1. Ga3PAs2 in P63mc: PET-MAD-S 1.6 (machine-learned potential) enthalpy of formation -0.45 eV/atom
2. Sc₃NiZn₂ in P4/mmm: MS0 (remark: doubtful: it includes the strain energy of another functional's geometry) enthalpy of formation -0.44 eV/atom
3. Ag₂RaSiS₄ in I-42m: r2SCAN enthalpy of formation -1.06 eV/atom
4. ScInCaSe₃ in Cmcm: HSE06 enthalpy of formation -1.46 eV/atom
5. Hf₃ZrC₂N₂ in P4mm: WC enthalpy of formation -1.52 eV/atom
6. NbHfAl in Imma: PET-OMat-S (machine-learned potential) (remark: doubtful: it relaxed to a cell whose proportions differ from the given one's by over 8%) enthalpy of formation 0.05 eV/atom
7. barium disulfide (BaS₂) in Immm: r2SCAN enthalpy of formation -1.65 eV/atom
8. Ag₃Si in C2/m: LDA (remark: doubtful: it includes the strain energy of another functional's geometry) enthalpy of formation 0.14 eV/atom
9. Ta₆GaSb in Pm-3: r2SCAN enthalpy of formation -0.13 eV/atom
10. NaCdSb in P4/nmm: PBEsol enthalpy of formation -0.30 eV/atom
11. In₃AlSbN₃ in Pmm2: MS2 (remark: doubtful: it includes the strain energy of another functional's geometry) enthalpy of formation 0.04 eV/atom
12. CdHgZn₂Se₄ in P-42m: HSE06 enthalpy of formation -0.69 eV/atom